Calculated properties

Crystal, Symmetry, Functional, Formation energy [eV per atom], expt.
NpVF₆, "Fm3̄m, #225", r2SCAN+U, -3.60, -
Rb₂PbBr₄, "Pbam, #55", r2SCAN+rVV10, -1.60, -
Ba₂PtCu₃Sb₄, "P4̄m2, #115", r2SCAN meta-GGA, -0.60, -
KUS₂, "R3̄m, #166", r2SCAN+rVV10, -1.78, -
KAgScBr₆, "C2, #5", r2SCAN+rVV10, -1.38, -
ZrTiSnC, "P6₃mc, #186", r2SCAN meta-GGA, -0.81, -
YCo₂Ga₃, "P6/mmm, #191", r2SCAN meta-GGA, -0.38, -
Na₂HfWO₆, "R3̄, #148", r2SCAN meta-GGA, -2.74, -
BaAu₃In, "Cmcm, #63", r2SCAN meta-GGA, -0.57, -
Li6IrO6, R-3, r2SCAN meta-GGA, -1.77, -
K2PdBi2, Cmcm, r2SCAN+rVV10, -0.46, -
Ti₃Ru₂Pt, "P4/mmm, #123", r2SCAN meta-GGA, -0.82, -
LaMgCu₂Ga₂, "P3̄m1, #164", r2SCAN meta-GGA, -0.42, -
CuC₅NH₃I₄, "P1̄, #2", r2SCAN+rVV10, 0.08, -
TaPtCu₄, "F4̄3m, #216", r2SCAN meta-GGA, -0.20, -
Tm₃Pt, "Pnma, #62", r2SCAN meta-GGA, -0.83, -
NiTe (nickel monotelluride), "R3m, #160", r2SCAN meta-GGA, -0.19, "NiTe (NiAs type, P63/mmc): formation enthalpy = -37.6 kJ/mol (298 K)"
Y2CoGa2, C2/m, r2SCAN meta-GGA, -0.56, -
Ca₂MoN₃, "P1̄, #2", r2SCAN meta-GGA, -1.10, -
Mn₂Ti₃V(PO₄)₆, "P1, #1", r2SCAN+U, -2.71, -
Sr₂Mg₂Al₁₅, "R3̄m, #166", r2SCAN meta-GGA, -0.11, -
Ca₂MgIr₄Sn₃, "P4̄m2, #115", r2SCAN meta-GGA, -0.51, -
Ba₂RhAgGa, "P4/nmm, #129", r2SCAN meta-GGA, -0.42, -
Ca₂Rh₃PtSn₄, "P4̄m2, #115", r2SCAN meta-GGA, -0.67, -
Rb₃Sc₃TiS₈, "R3̄m, #166", r2SCAN+rVV10, -1.93, -
YCoAl₁₁, "C2/m, #12", r2SCAN meta-GGA, -0.19, -
V₄Si₂N, "Pbam, #55", r2SCAN meta-GGA, -0.79, -
Pr₂O₂IBr, "P4mm, #99", r2SCAN+rVV10, -3.06, -
Ti₅Mo₃, "Pmm2, #25", r2SCAN meta-GGA, -0.04, -
Zr₃NiAl₂N, "Fd3̄m, #227", r2SCAN meta-GGA, -1.06, -
Y₄Ga₂O, "I4/mmm, #139", r2SCAN meta-GGA, -1.32, -
La₄MnCl₅, "C2/m, #12", r2SCAN+rVV10, -1.85, -